| Compound | Space group | Functional | Result |
|---|---|---|---|
| Ra2InRuO6 | Fm-3m | r²SCAN | formation energy relative to the convex hull 0.0 meV/atom; cohesive energy (E_coh) 4.99 eV per atom; density 8.83 g/cm^3; formation enthalpy with spin-orbit coupling -2.125 eV per atom |
| FeRh2Ir2 | Immm | r²SCAN | ρλ figure of merit along the worst transport axis 12.8 ×10⁻¹⁶ Ω m² |
| NaUBr6 | C2 | r2SCAN+U shifted to the HSE06 gap | refractive index n at 5° from [100] (λ = 589 nm) 1.99; n (E ∥ b, λ = 589 nm) 2.00; RI at 589 nm (close to the ab-plane normal) 2.00 |
| TlMgIO6 | P312 | r²SCAN | formation energy relative to the convex hull 0.0 meV/atom; cohesive energy (E_coh) 3.52 eV per atom; density 6.87 g/cm^3; formation enthalpy with spin-orbit coupling -1.045 eV per atom |
| lithium fluorosulfate (LiSO3F) | C2/m | r2SCAN+rVV10 | main component Vzz of the EFG tensor at Li 0.05 ×10²¹ V/m²; asymmetry parameter of the electric field gradient at Li 0.68; unsigned quadrupole coupling constant (QCC) of Li 0.048 MHz; highest nuclear quadrupole resonance frequency of lithium 0.026 MHz; main component Vzz of the EFG tensor at S 8.79 ×10²¹ V/m²; asymmetry parameter of the electric field gradient at S 0.11 |
| CaFeRh | Imma | r²SCAN | magnetic moment 0.00 Bohr magnetons per atom |
| Na2CaP2S6·8H2O | C2/c | r2SCAN+rVV10 | S 3p orbital occupancy per atom 4.6; normalized first moment of the occupied S 3p projected density of states about the VBM -1.60 eV |
| K2NaMnBr5 | Cmc21 | r2SCAN+U+rVV10 | b-axis hole effective mass 11 m₀; mh* (∥ c) 14 m₀; m*h,a 21 m₀ |
| TlCrTeO6 | P-31c | r²SCAN | Te–O nearest-neighbor distance 1.93 Å; Cr–O nearest-neighbor distance 1.97 Å; Tl–O nearest-neighbor distance 2.29 Å |
| ordered BaGe1.5Si0.5 | Fmmm | r²SCAN | computed Eg 0.00 eV |
| Ca4PdAg3 | Pmm2 | r²SCAN | Pd–Ag nearest-neighbor distance 2.80 Å; distance between nearest silver atoms 2.81 Å; Ca–Pd nearest-neighbor distance 3.03 Å; Ca–Ag nearest-neighbor distance 3.10 Å |
| Ba2Pt3AgBi4 | P-4m2 | r2SCAN+rVV10 | partial DOS of Ba 5d states at EF per eV and Ba atom 0.34; partial DOS of Pt 5d states at EF per eV and Pt atom 0.32; partial DOS of Ag 4d states at EF per eV and Ag atom 0.061; partial DOS of Bi 6s states at EF per eV and Bi atom 0.043; partial DOS of Bi 6p states at EF per eV and Bi atom 0.48 |
| CsCl-type TmAu | - | r²SCAN | colour parameter L* 73; CIE 1976 a* coordinate 13; b* 15; CIE 1976 a,b chroma 20 |
| Mg2InWO6 | P1 | r2SCAN+U | average volume per atom 11.2 Å3/atom |
| In8Bi | I4/mmm | r²SCAN | real part of the dielectric function at 633 nm -37; absorptive part ε2 of the complex permittivity for 633 nm light 18 |
| C14H15NO2S | P-1 | r2SCAN+rVV10 | electron effective mass mn* (density of states) 6.0 m₀; effective density of states in the conduction band at room temperature 3.7e+20 cm⁻³; gap to the next-higher conduction band 0.09 eV; hole effective mass 11 m₀; density of states effective mass of holes 12 m₀; Nv at room temperature 1e+21 cm⁻³ |